Computed values

Task: estimate the r²SCAN+rVV10 result for the CaTi₂O₄(001)/Y₂Si₂O₇(010) interface.
Answer: shortest distance across 2.13 Å and interface dipole 1.06 eV

Task: estimate the r²SCAN+rVV10 result for the Al(111)/ScPO₄(110) interface.
Answer: shortest distance across 1.94 Å and interface dipole 0.02 eV